According to r²SCAN+D3(BJ), orthorhombic C4H6N2Te2Ge [Pmmn] (at p = 4 GPa) has a calculated bandgap of 2.15 eV.
According to MS-PBEl, rhombohedral SbRhF6 [R-3] has a calculated bandgap of 1.87 eV.
According to HSE06, B2 GaRu (ε_biax = -1.5% in the (001) plane) has a calculated bandgap of 0.00 eV.
According to HSE06+D3, orthorhombic selenium(VI) oxide [Cmcm] has a calculated bandgap of 4.27 eV.
According to r²SCAN, tetragonal MoTl2Br5I [I4mm] has a calculated bandgap of 0.00 eV.
At the HSE06 level, tetragonal AlPt2Cr [P4/mmm] (same cell size and shape as CrPt2Ga) shows a calculated bandgap of 0.00 eV.
According to r²SCAN, monoclinic InLuSr2Te4 [P2/m] (46% unlike-species pairs, P2/m ordering) (remark: doubtful: the gap is so narrow that the bands may be crossed or inverted) has a calculated bandgap of 0.09 eV.
At the revPBE0 level, monoclinic C4H5ClN2O4 [P2_1/c] (at p = 3 GPa) shows a calculated bandgap of 5.60 eV.